Compound	Symmetry	Functional	Theoretical energy band gap [eV]
PbSnSSe	R3m	hybrid DFT (HSE06)	0.26